First-principles data

When LaIrPtGa5 (Imm2) is calculated with DFT (r2SCAN), the EFG V_zz (Ir) is 3.41 ×10²¹ V/m² and the electric field gradient asymmetry η at the iridium nucleus is 0.94.

We ran DFT (r2SCAN) on PdRhLaSb₂ (P4/nmm) and found that its G is 26.2 GPa, its Young's modulus E is 72.8 GPa, its Poisson's ratio ν is 0.39 and its A_U is 0.70.

We ran DFT (r2SCAN) on Ag₂Ca₃Sr₄ (C2/m) and found that its plasma energy is 2.07 eV, its root-mean-square Fermi velocity is 3.44 ×10⁵ m/s, its resistivity–mean free path product (ρλ) is 43.4 ×10⁻¹⁶ Ω m², its minimum plasma frequency is 1.85 eV, its maximum plasma frequency is 2.20 eV and its figure of merit ρλ along the optimal transport axis is 41.3 ×10⁻¹⁶ Ω m².

We ran r2SCAN+rVV10 on HgCuTlBr₄ (P2₁/m) and found that its EFG V_zz (Hg) is -32.1 ×10²¹ V/m², its electric field gradient asymmetry η at the mercury nucleus is 0.24, its magnitude of the Hg quadrupole coupling constant is 300 MHz and its highest Hg NQR frequency is 152 MHz.

We ran r2SCAN + spin-orbit coupling on Ni₁₄WNb (P4/mmm) and found that its MAE density is -0.27 MJ/m³ and its magnetic anisotropy energy (MAE) is -0.074 meV per magnetic atom.

We ran r2SCAN with HSE06 band edges on the Oᵢ defect in Mo₄Y₂O₁₅ (P2₁/c) (at the chemical potential limit most favorable to the defect) and found that its defect formation energy at the valence band maximum (q = +1) is 0.78 eV.

When glassy Sb₁₃Se₃₈Te₄₉ is calculated with r2SCAN with HSE06's shift, the calculated optical band gap (Tauc) is 0.988 eV and the n at 1550 nm is 3.650.

When the Oᵢ defect in PdGeO₄ (C2/m) is calculated with r2SCAN+rVV10 with HSE06 band edges, the (+2/+1) double donor level above the valence band is 0.47 eV.